Crystal  Symmetry  Method  Remark  SnGe3S2Se2–SnGe3S2Te2 mixing energy (R3m endmembers as reference) [meV atom⁻¹]
Sn2Ge6S4TeSe3  Cm  r2SCAN  doubtful: it includes the strain energy of another functional's geometry  3.510